Within DFT-PBEsol, cubic Fr3Bi (No. 225) is found to have a theoretical bandgap of 0.00 eV.